First-principles data

Within optB86b-vdW on r2SCAN geometries, dissolved Ir in RhAl [Pm-3m] (rich limits set by the pure elements or spontaneous vacancies, ignoring other compounds) (remark: the same calculation in r2SCAN missed its lab check; this route is in doubt) is found to have an activation energy for Al-vacancy-mediated diffusion at equilibrium under Rh-rich conditions, referenced to the most stable site of 2.84 eV and an equilibrium activation energy Q for diffusion via Al vacancies in the Al-rich limit, measured from its lowest-energy site of 8.03 eV.
Rhenium impurity atoms dissolved in TiAl3 [I4/mmm] (rich limits from the elemental reference phases or the onset of spontaneous vacancy formation, neglecting secondary compound phases) was studied in PBEsol on r2SCAN geometries (remark: the same calculation in r2SCAN missed its lab check; this route is in doubt), where its activation energy for Al-vacancy-mediated diffusion at equilibrium under Ti-rich conditions, referenced to the most stable site equals 2.75 eV and its equilibrium activation energy Q for diffusion via Al vacancies in the Al-rich limit, measured from its lowest-energy site equals 5.31 eV.
Within optB86b-vdW on r2SCAN geometries, tungsten impurity atoms dissolved in Ru2Al3 [I4/mmm] (rich limits from the elemental reference phases or the onset of spontaneous vacancy formation, neglecting secondary compound phases) (remark: the same calculation in r2SCAN missed its lab check) is found to have an activation energy for Al-vacancy-mediated diffusion at equilibrium under Ru-rich conditions, referenced to the most stable site of 3.14 eV and an equilibrium activation energy Q for diffusion via Al vacancies in the Al-rich limit, measured from its lowest-energy site of 4.51 eV.